Simulation summary

Within DFT (r2SCAN), Heusler Co₂VSn is found to have a mean Co Bader volume of 13.2 Å3, a mean V Bader volume of 10.3 Å3 and a mean Sn Bader volume of 16.5 Å3.

Within DFT (r2SCAN), Ce₂CoNi₂ (No. 12) is found to have a mean Ce Bader volume of 19.8 Å3, a mean Co Bader volume of 16.1 Å3 and a mean Ni Bader volume of 15.2 Å3.

Within DFT (r2SCAN), ordered Cd₀.₈Zn₀.₂O (No. 160) is found to have a mean Cd Bader volume of 17.2 Å3, a mean Zn Bader volume of 11.9 Å3 and a mean O Bader volume of 14.5 Å3.

Within DFT (r2SCAN), Mg₂CoIn₃ (No. 194) is found to have a mean Mg Bader volume of 8.8 Å3, a mean Co Bader volume of 19.4 Å3 and a mean In Bader volume of 29.3 Å3.

Within r2SCAN+rVV10, Cs₆SCl₂ (No. 58) is found to have a mean Cs Bader volume of 64.9 Å3, a mean S Bader volume of 47.9 Å3 and a mean Cl Bader volume of 42.9 Å3.

Within DFT (r2SCAN), Nb₂B (No. 140) is found to have a mean Nb Bader volume of 14.7 Å3 and a mean B Bader volume of 11.8 Å3.

La₂RhIrAs₂O₂ (No. 115) was studied in DFT (r2SCAN), where its mean La Bader volume equals 19.3 Å3, its mean Rh Bader volume equals 17.8 Å3, its mean Ir Bader volume equals 20.8 Å3, its mean As Bader volume equals 20.8 Å3 and its mean O Bader volume equals 13.3 Å3.

Ti₃ZnGa₄ (No. 53) was studied in DFT (r2SCAN), where its mean Ti Bader volume equals 11.7 Å3, its mean Zn Bader volume equals 15.6 Å3 and its mean Ga Bader volume equals 18.2 Å3.

Within DFT (r2SCAN), Cs₂Co₃S₄ (No. 194) is found to have a mean Cs Bader volume of 37.8 Å3, a mean Co Bader volume of 13.7 Å3 and a mean S Bader volume of 26.2 Å3.

Within r2SCAN+rVV10, YIn₂SnSe₄ (No. 10) is found to have a mean Y Bader volume of 15.4 Å3, a mean In Bader volume of 24.2 Å3, a mean Sn Bader volume of 24.0 Å3 and a mean Se Bader volume of 31.8 Å3.

Within DFT (r2SCAN), Fe2Ni5 (C2/c) is found to have a mean Fe Bader volume of 10.4 Å3 and a mean Ni Bader volume of 11.2 Å3.

Within DFT (r2SCAN), TiSb₂ (No. 140) is found to have a mean Ti Bader volume of 11.8 Å3 and a mean Sb Bader volume of 26.6 Å3.

Cd3V4(PO4)6 (P-1) was studied in r2SCAN+U, where its mean Cd Bader volume equals 14.4 Å3, its mean V Bader volume equals 8.2 Å3, its mean P Bader volume equals 2.7 Å3 and its mean O Bader volume equals 14.2 Å3.

Ba2TiVS6 (C2/m) was studied in DFT (r2SCAN), where its mean Ba Bader volume equals 25.9 Å3, its mean Ti Bader volume equals 8.8 Å3, its mean V Bader volume equals 9.0 Å3 and its mean S Bader volume equals 26.2 Å3.

CaY₂Ga₂ (No. 127) was studied in DFT (r2SCAN), where its mean Ca Bader volume equals 16.4 Å3, its mean Y Bader volume equals 20.4 Å3 and its mean Ga Bader volume equals 35.5 Å3.

Within DFT (r2SCAN), La4Pd12Al (Im-3m) is found to have a mean La Bader volume of 19.0 Å3, a mean Pd Bader volume of 19.6 Å3 and a mean Al Bader volume of 6.9 Å3.